Simulation summary

With HSE06 on r²SCAN geometries, we obtain for an O atom (bonded to 3 In and 1 Ga; 2.39 Å from the defect) at an O vacancy (charge +2; the missing O was bonded to 3 In and 1 Ga; nearest metals Ga at 2.1 Å, In at 2.3 Å, In at 2.6 Å, In at 2.6 Å and Ga at 3.3 Å) in a-InGaZnO4 (low density, 5.53 g/cc) (remark: such values missed their lab check; a learned potential made the glass; includes a lasting rearrangement of the glass) a quadrupole coupling C_Q of ¹⁷O of 1.02 MHz.
With HSE06 on r²SCAN geometries, we obtain for an O atom (bonded to 1 In, 1 Ga and 2 Zn; 2.72 Å from the defect) at an O vacancy holding one H (charge +1; as H on metal; the missing O was bonded to 2 In, 1 Ga and 1 Zn; nearest metals Zn at 2.0 Å, In at 2.1 Å, Ga at 2.3 Å, In at 2.5 Å and Zn at 3.2 Å) in amorphous 3:1:2 indium-gallium-zinc oxide (remark: such values missed their lab check; a learned potential made the glass) a quadrupole coupling C_Q of ¹⁷O of 3.32 MHz.
With LAK on r²SCAN geometries, we obtain for an O atom (bonded to 3 Ga; 3.59 Å from the defect) at an O vacancy holding two H (charge +2; as one H on metal and a hydroxyl; the missing O was bonded to 3 Ga; nearest metals Ga at 1.8 Å, Ga at 1.9 Å, Ga at 2.2 Å, Ga at 2.8 Å and Ga at 2.9 Å) in Ga2O3 in the amorphous state (remark: such values missed their lab check; a learned potential made the glass) a quadrupole coupling C_Q of ¹⁷O of -3.09 MHz.
With r2SCAN meta-GGA, we obtain for an O atom (bonded to 2 Ga and 1 Zn; 2.64 Å from the defect) at an O vacancy (charge +2; the missing O was bonded to 3 Ga; nearest metals Ga at 2.0 Å, Ga at 2.1 Å, Ga at 2.2 Å, Ga at 2.9 Å and Ga at 3.5 Å) in amorphous 1:4:1 indium-gallium-zinc oxide (remark: such values missed their lab check; a learned potential made the glass; includes a lasting rearrangement of the glass) a quadrupole coupling C_Q of ¹⁷O of 5.46 MHz and a field-gradient asymmetry η of 0.46.
With r2SCAN meta-GGA, we obtain for an O atom (bonded to 2 In and 2 Zn; to 2 In and 1 Zn without the defect; 3.91 Å from the defect) at interstitial H (charge +1; as a hydroxyl; nearest metals Zn at 2.4 Å, In at 2.7 Å, In at 2.7 Å, Zn at 2.8 Å and In at 2.9 Å) in a-InZnO (In:Zn = 2:1) (remark: such values missed their lab check; a learned potential made the glass; includes a lasting rearrangement of the glass; the sign means little, as η is near 1) a quadrupole coupling C_Q of ¹⁷O of 1.52 MHz and a field-gradient asymmetry η of 0.99.
With LAK on r²SCAN geometries, we obtain for an O atom (bonded to 2 In and 2 Zn; 3.18 Å from the defect) at an O vacancy holding one H (charge +1; as H on metal; the missing O was bonded to 2 In and 2 Zn; nearest metals Zn at 1.8 Å, In at 2.2 Å, In at 2.4 Å, Zn at 2.6 Å and Zn at 3.0 Å) in amorphous In-Zn oxide (In:Zn = 1:3) (remark: such values missed their lab check; a learned potential made the glass; the sign means little, as η is near 1) a quadrupole coupling C_Q of ¹⁷O of -2.85 MHz.
Calculations on an O atom (bonded to 1 In, 1 Ga and 1 Zn at 1.83 to 2.13 Å) in amorphous 1:3:2 indium-gallium-zinc oxide (pristine, quenched model 7) with HSE06 on r²SCAN geometries (remark: such values missed their lab check; a learned potential made the glass) yield a quadrupole coupling C_Q of ¹⁷O of 4.98 MHz.
With LAK on r²SCAN geometries, we obtain for an O atom (bonded to 2 In and 2 Zn; 3.71 Å from the defect) at an O vacancy (charge 0; the missing O was bonded to 2 In and 1 Zn; nearest metals In at 1.7 Å, Zn at 1.7 Å, In at 1.8 Å, Zn at 3.4 Å and Zn at 3.5 Å) in a-InZnO (In:Zn = 1:1) (remark: such values missed their lab check; a learned potential made the glass) a quadrupole coupling C_Q of ¹⁷O of -1.96 MHz.
With HSE06 on r²SCAN geometries, we obtain for an O atom (bonded to 3 In; 3.33 Å from the defect) at interstitial H (charge -1; as H on metal; nearest metals Ga at 1.5 Å, In at 2.3 Å, In at 2.9 Å, In at 3.1 Å and In at 3.3 Å) in amorphous 2:1:1 indium-gallium-zinc oxide (remark: such values missed their lab check; a learned potential made the glass; usually not the lowest form at this charge; includes a lasting rearrangement of the glass) a quadrupole coupling C_Q of ¹⁷O of 3.97 MHz.
With HSE06 on r²SCAN geometries, we obtain for an O atom (bonded to 2 In, 1 Ga and 1 Zn; 3.84 Å from the defect) at interstitial H (charge -1; as H on metal; nearest metals Zn at 1.6 Å, Ga at 1.8 Å, In at 3.1 Å, Ga at 3.2 Å and Ga at 3.2 Å) in amorphous In-Ga-Zn oxide (In:Ga:Zn = 1:2:1) (remark: such values missed their lab check; a learned potential made the glass; usually not the lowest form at this charge) a quadrupole coupling C_Q of ¹⁷O of 3.59 MHz.
Calculations on an O atom (bonded to 4 In; 3.72 Å from the defect) at interstitial H (charge -1; as a hydroxyl; nearest metals Ga at 2.4 Å, Zn at 2.5 Å, Ga at 2.8 Å, Ga at 2.9 Å and In at 3.0 Å) in amorphous 4:2:3 indium-gallium-zinc oxide with r2SCAN meta-GGA (remark: such values missed their lab check; a learned potential made the glass; it may ionize in a larger cell; metals trap two of the electrons, and in HSE06 such forms are almost never as stable as charge +1; includes a lasting rearrangement of the glass; the sign means little, as η is near 1) yield a quadrupole coupling C_Q of ¹⁷O of 1.78 MHz and a field-gradient asymmetry η of 0.94.
Calculations on an O atom (bonded to 1 In, 1 Ga and 1 Zn; 2.50 Å from the defect) at an O vacancy holding one H (charge -1; as H on metal; the missing O was bonded to 1 In, 1 Ga and 1 Zn; nearest metals Ga at 1.6 Å, In at 2.2 Å, Zn at 2.9 Å, In at 3.3 Å and In at 3.5 Å) in amorphous In-Ga-Zn oxide (In:Ga:Zn = 5:1:6) with HSE06 on r²SCAN geometries (remark: such values missed their lab check; a learned potential made the glass; it may ionize in a larger cell; metals trap two of the electrons, and in HSE06 such forms are almost never as stable as charge +1) yield a quadrupole coupling C_Q of ¹⁷O of 5.19 MHz.
With LAK on r²SCAN geometries, we obtain for an O atom (bonded to 3 In and 1 Zn; 3.86 Å from the defect) at interstitial H (charge -1; as H on metal; nearest metals In at 1.8 Å, In at 2.1 Å, Zn at 2.2 Å, Zn at 2.8 Å and Ga at 3.0 Å) in amorphous In-Ga-Zn oxide (In:Ga:Zn = 4:1:1) (remark: such values missed their lab check; a learned potential made the glass; the structure isn't a minimum in HSE06; usually not the lowest form at this charge) a quadrupole coupling C_Q of ¹⁷O of -1.92 MHz.
With LAK on r²SCAN geometries, we obtain for an O atom (bonded to 2 In and 1 Ga; 3.12 Å from the defect) at interstitial H (charge -1; as H on metal; nearest metals Ga at 1.6 Å, Ga at 2.5 Å, Ga at 2.5 Å, In at 2.9 Å and Ga at 3.2 Å) in amorphous In-Ga oxide (In:Ga = 1:1) (remark: such values missed their lab check; a learned potential made the glass; usually not the lowest form at this charge) a quadrupole coupling C_Q of ¹⁷O of 5.22 MHz.
With HSE06 on r²SCAN geometries, we obtain for an O atom (bonded to 1 Ga and 2 Zn; 2.55 Å from the defect) at an O vacancy holding one H (charge -1; as H on metal; the missing O was bonded to 2 Ga and 1 Zn; nearest metals Ga at 1.8 Å, Zn at 2.0 Å, Ga at 2.4 Å, Zn at 2.5 Å and Zn at 3.1 Å) in amorphous 1:3:6 indium-gallium-zinc oxide (remark: such values missed their lab check; a learned potential made the glass; it may ionize in a larger cell; metals trap two of the electrons, and in HSE06 such forms are almost never as stable as charge +1) a quadrupole coupling C_Q of ¹⁷O of 5.26 MHz.
Calculations on an O atom (bonded to 3 In and 1 Ga at 1.99 to 2.24 Å) in amorphous 10:1:1 indium-gallium-zinc oxide (pristine, quenched model 3) with r2SCAN meta-GGA (remark: such values missed their lab check; a learned potential made the glass) yield a quadrupole coupling C_Q of ¹⁷O of 1.79 MHz and a field-gradient asymmetry η of 0.81.
Calculations on an O atom (bonded to 4 In at 2.09 to 2.24 Å) in amorphous 5:1:3 indium-gallium-zinc oxide (pristine, quenched model 2) with LAK on r²SCAN geometries (remark: such values missed their lab check; a learned potential made the glass) yield a quadrupole coupling C_Q of ¹⁷O of 1.85 MHz.
Calculations on an O atom (bonded to 4 In; 3.60 Å from the defect) at an O vacancy (charge +2; the missing O was bonded to 3 In; nearest metals In at 2.3 Å, In at 2.5 Å, In at 2.6 Å, In at 2.6 Å and Ga at 3.5 Å) in a-InGaO (In:Ga = 3:1) with HSE06 on r²SCAN geometries (remark: such values missed their lab check; a learned potential made the glass; the sign means little, as η is near 1) yield a quadrupole coupling C_Q of ¹⁷O of -3.32 MHz.
Calculations on an O atom (bonded to 3 Ga at 1.86 to 1.93 Å) (the higher in coupling of 2 such) in a-InGaO (In:Ga = 1:5) (pristine, quenched model 1) with r²SCAN with semicore states (remark: such values missed their lab check; a learned potential made the glass) yield a quadrupole coupling C_Q of ¹⁷O of 6.13 MHz.
With r²SCAN with semicore states, we obtain for an O atom (bonded to 1 In, 1 Ga and 2 Zn at 1.90 to 2.21 Å) in amorphous 2:2:1 indium-gallium-zinc oxide (pristine, quenched model 6) (remark: such values missed their lab check; a learned potential made the glass) a quadrupole coupling C_Q of ¹⁷O of 2.93 MHz.
With r²SCAN with semicore states, we obtain for an O atom (bonded to 1 In and 2 Ga at 1.87 to 2.21 Å) in amorphous In-Ga oxide (In:Ga = 1:2) (defect-free, quenched sample 2) (remark: such values missed their lab check; a learned potential made the glass) a quadrupole coupling C_Q of ¹⁷O of 4.23 MHz.
With r2SCAN meta-GGA, we obtain for an O atom (bonded to 4 In at 2.17 to 2.38 Å) in In2O3 in the amorphous state (pristine, quenched model 3) (remark: such values missed their lab check; a learned potential made the glass) a quadrupole coupling C_Q of ¹⁷O of 2.30 MHz and a field-gradient asymmetry η of 0.74.
With r2SCAN meta-GGA, we obtain for an O atom (bonded to 3 In and 1 Zn; 3.09 Å from the defect) at an O vacancy holding one H (charge -1; as H on metal; the missing O was bonded to 2 In and 2 Zn; nearest metals Zn at 1.9 Å, Zn at 2.0 Å, In at 2.2 Å, In at 2.4 Å and Zn at 3.3 Å) in a-InZnO (In:Zn = 1:2) (remark: such values missed their lab check; a learned potential made the glass; it may ionize in a larger cell; metals trap two of the electrons, and in HSE06 such forms are almost never as stable as charge +1; the sign means little, as η is near 1) a quadrupole coupling C_Q of ¹⁷O of -1.88 MHz and a field-gradient asymmetry η of 0.92.
With HSE06 on r²SCAN geometries, we obtain for an O atom (bonded to 3 In and 1 Zn; 2.89 Å from the defect) at an O vacancy (charge +2; the missing O was bonded to 1 In, 1 Ga and 2 Zn; nearest metals Zn at 1.8 Å, In at 2.1 Å, Zn at 2.5 Å, Ga at 2.7 Å and Zn at 3.1 Å) in amorphous In-Ga-Zn oxide (In:Ga:Zn = 2:1:3) (remark: such values missed their lab check; a learned potential made the glass; includes a lasting rearrangement of the glass) a quadrupole coupling C_Q of ¹⁷O of -2.35 MHz.